CaZn3In [I4mm], +1% biaxial strain in the (100) plane; r2SCAN; out-of-plane strain ε_⊥ for the (100) orientation: -1.101 %